compound  space group  method  remark  energy of mixing from AgBiOS and AgSbOS in the P4/nmm structure [meV/atom]
BiAg4Sb3O4S4  I4mm  SevenNet-l3i5+D3(BJ) (machine-learned potential)  doubtful: the cell and its end members may not have kept one structure  -9.745